Simulation summary

* gas-phase DEA reaction TaCl3(OH) + e⁻ → TaCl2(OH) + Cl⁻: B2GP-PLYP-D3(BJ)//ωB97X-D3(BJ) (remark: not checked against measurements; a ground state's spin is unsure) 0 K thermochemical threshold energy 0.80 eV
* gas-phase dissociative electron attachment e⁻ + Mo(NtBu)Me → Mo(NtBu) + CH3⁻: PBE0-D3(BJ)//ωB97X-D3(BJ) (remark: not checked against measurements; a ground state's spin is unsure) 0 K thermochemical threshold energy 3.16 eV